Simulation summary

compound  functional  spacing [Å]
Sc(0001) on TiC(110) (rock salt structure)  r2SCAN+rVV10  1.80